C9H14ClN3O3 (P21) by r2SCAN+rVV10 shifted to the HSE06 gap => optical absorption edge at 1 μm⁻¹ (direct transitions only) 4.55 eV, calculated absorption onset relative to the band gap 0.01 eV, optical absorption edge at 10 μm⁻¹ (direct transitions only) 4.55 eV, α at 589 nm (direct transitions only) 0.00 per μm, η_max of an ideal 0.5 μm thick solar cell (direct transitions only) 0.0 %
KCuO (I4/mmm) by r²SCAN => hole effective mass in the ab plane 21 m_0, hole effective mass along c 3.4 m_0
Cu2AlGeS4 (I-42m) by r²SCAN => S 3p PDOS per atom integrated over occupied states 4.7, occupied S 3p band centre relative to EF -4.65 eV
LiGd2AsS2 (Immm) by r²SCAN => ΔEf -1.92 eV atom⁻¹
FrK5I6 (C2/m) by r2SCAN+rVV10 shifted to the HSE06 gap => long-wavelength limit of the optical refractive index n∞ 1.73, clamped-ion dielectric permittivity ε(∞) 2.98, real part of the complex refractive index at 589 nm 1.76, birefringence Δn at long wavelengths 0.001, refractive-index anisotropy at 589 nm 0.001, reciprocal dispersive power 27
ZrTiSb2 (P21) by r²SCAN => reflectance at a wavelength of 450 nm 44 %, reflectance at a wavelength of 550 nm 46 %, reflectance at a wavelength of 633 nm 49 %, reflectance at a wavelength of 650 nm 49 %
LaSc2Al3 (P4/mmm) by r²SCAN => cell volume per atom 21.8 Å³ per atom
BaAuIn (P-62m) by r²SCAN => wavelength of the dip in reflectivity 460 nm, dip reflectance 40 %
laurionite-type Sr(OH)I by r²SCAN => ⟨q_Bader⟩(Sr) 1.62 e, ⟨q_Bader⟩(O) -1.36 e, ⟨q_Bader⟩(H) 0.54 e, ⟨q_Bader⟩(I) -0.80 e
MgNiP (P4/nmm) by r²SCAN => ⟨q_Bader⟩(Mg) 1.64 e, ⟨q_Bader⟩(Ni) -0.15 e, ⟨q_Bader⟩(P) -1.49 e
Nd3Ni2Sn7 (Cmmm) by r²SCAN => unscreened Drude plasma frequency ħω_p 3.44 eV, minimum unscreened ħω_p over polarizations 2.68 eV, lowest volume plasmon energy Ep 13.74 eV, plasmonic quality factor −ε1/ε2 at 633 nm 0.20, total solar absorptance of an opaque surface 38 %, visible light transmittance of a 10 nm film 22 %
BaSrNiZn (R3m) by r2SCAN+rVV10 => principal component of the electric field gradient at the zinc site 6.64 ×10²¹ V/m², EFG asymmetry parameter η at the Zn site 0.00, Zn quadrupolar coupling constant CQ (absolute value) 19.6 MHz, position of the highest-frequency peak in the zinc NQR spectrum 5.88 MHz
In5Sn4Bi2 (C2/m) by r²SCAN => imaginary part of the interband dielectric function at 0.5 eV 250, imaginary part of the interband dielectric function at 0.75 eV 129, imaginary part of the interband dielectric function at 1 eV 78, imaginary part of the interband dielectric function at 1.25 eV 58, imaginary part of the interband dielectric function at 1.5 eV 36, imaginary part of the interband dielectric function at 2 eV 18
MoI3 (P63/mcm) by r2SCAN+U+rVV10 => largest sphere-integrated spin magnetic moment 2.47 Bohr magnetons, average spin splitting within 1 eV below the valence band maximum 0.035 eV, average spin splitting within 1 eV above the conduction band minimum 0.083 eV, energy of the lowest competing magnetic order relative to the lowest altermagnetic order 0.1 meV per magnetic atom
Sr3Ga2O5Cl2 (P212121) by r²SCAN => energy above the convex hull 0.0 meV atom⁻¹, E_coh per atom 5.01 eV atom⁻¹, density 4.19 g/cm3
Ti4Ni15Zn (P4/mmm) by r²SCAN => cell volume per atom 11.3 Å³ per atom
NbPt12Zn3 (P4/mmm) by r²SCAN => imaginary part of the interband dielectric function at 3 eV 18, imaginary part of the interband dielectric function at 5 eV 6.2
Ti6RuSi2 (P-62m) by r²SCAN => free-carrier plasma frequency 2.78 eV, root-mean-square Fermi velocity 2.19 ×10⁵ m/s, interconnect figure of merit ρλ 15.5 ×10⁻¹⁶ Ω m², lowest Drude plasma frequency 1.81 eV, highest plasma frequency ωp in any direction 4.08 eV, ρ × λ (best axis) 7.98 ×10⁻¹⁶ Ω m²
HfZr3Bi2As2 (P3m1) by r²SCAN => Hf 5d PDOS per atom integrated over occupied states 3.1, occupied Hf 5d band centre relative to EF -2.82 eV, Zr 4d PDOS per atom integrated over occupied states 3.1, occupied Zr 4d band centre relative to EF -2.55 eV, Bi 6s PDOS per atom integrated over occupied states 1.6, occupied Bi 6s band centre relative to EF -11.26 eV
Y3Ga12Al (P4/mmm) by r²SCAN => ⟨q_Bader⟩(Y) 1.51 e, ⟨q_Bader⟩(Ga) -0.44 e, ⟨q_Bader⟩(Al) 0.81 e
C12H24N3O12Tb (R3) by r2SCAN+rVV10 => electron effective mass mn* (density of states) 11 m_0, electron effective density of states (Nc) at 300 K 9.4e+20 cm⁻³, energy offset of the second conduction band from the first 0.00 eV, effective mass (holes) 18 m_0, hole DOS mass mdh 12 m_0, VB effective density of states at 300 K 1.1e+21 cm⁻³
C13H13F3N2O4S (P-1) by r2SCAN+rVV10 => energy separation between the two highest valence bands 0.01 eV
Sc4Ni2GaGe4 (C2/m) by r²SCAN => reflectance at a wavelength of 450 nm 48 %, reflectance at a wavelength of 550 nm 50 %, reflectance at a wavelength of 633 nm 52 %, reflectance at a wavelength of 650 nm 51 %
C12H12N2O5SZn (P-1) by r2SCAN with spin–orbit coupling => valence-band spin splitting 0.00 meV, valence-band spin-splitting constant 0.00 eV Å, energy separation of the spin-split conduction bands 0.00 meV, spin-splitting coefficient α for conduction electrons 0.00 eV Å